Simulation summary

clean W(110), reaction Si2Cl6 → Si2Cl6* (between the inhibitors) at a full inhibitor layer of (dimethylamino)trimethylsilane (bound by SiMe3(NMe2) → SiC5H14N* + ½ H2; 2.0 per nm²), 1.48 nm² supercell, gas pressure 10 Pa; transition-state theory on optB88-vdW//r2SCAN+rVV10 (remark: not checked against measurements; from a constrained structure, not a true saddle; other bonds change too; the inhibitors move aside, over an unknown barrier; the top may be a constrained point on the way into the layer; with estimated vibrations); base-10 logarithm of the per-site net rate in s⁻¹ at 250 °C, assuming no competing reactions -9.7; base-10 logarithm of the per-site net rate in s⁻¹ at 400 °C, assuming no competing reactions -7.7; base-10 logarithm of the per-site net rate in s⁻¹ at 550 °C, assuming no competing reactions -6.4
zinc-blende gallium(III) phosphide in No. 216, P vacancy, charge +2, spin 1/2, about C3v symmetry, nucleus: P with 4 Ga at 2.31 to 2.39 Å, 2.31 Å from the atom with the most spin, mean of 3 alike; HSE06 hybrid DFT (remark: this charge is never the stable one; the isotropic part lacks core polarization); ³¹P A-tensor principal component of least magnitude -2.40 MHz; ³¹P A-tensor principal component of second-largest magnitude -3.89 MHz; largest-magnitude eigenvalue of A(³¹P) 11.5 MHz